r2SCAN+rVV10 predicts that La12Co5Pd [C2/m] has an occupation n_4d per Pd atom of 9.1 and an E_F-referenced center of mass of the occupied Pd 4d partial DOS of -3.92 eV. DFT-r2SCAN gives La2Cu4ZnGe3 [P-4m2] an occupation n_3d per Zn atom of 10, an E_F-referenced center of mass of the occupied Zn 3d partial DOS of -7.40 eV, an occupation n_4s per Ge atom of 1.5, an E_F-referenced center of mass of the occupied Ge 4s partial DOS of -8.74 eV, an occupation n_4p per Ge atom of 3.3 and an E_F-referenced center of mass of the occupied Ge 4p partial DOS of -2.84 eV. r2SCAN+rVV10 gives C2H10ClN2O2P [P21] an occupation n_2p per O atom of 5.0, an occupied O 2p band centre relative to the VBM of -2.09 eV, an occupation n_2p per N atom of 3.9, an occupied N 2p band centre relative to the VBM of -7.00 eV, an occupation n_3p per Cl atom of 5.7 and an occupied Cl 3p band centre relative to the VBM of -0.50 eV. r2SCAN+rVV10 predicts that C6H5N3O3 [P21/c] has an occupation n_2p per N atom of 2.9 and an occupied N 2p band centre relative to the VBM of -5.31 eV.